Task: estimate the HSE06 result for SmTaO4 (C2/c) (remark: 4f levels left out).
Answer: computed minimum direct band gap 5.89 eV
Experiment gives SmTaO4 (C2/c) an optical gap of 3.68 eV (diffuse reflectance).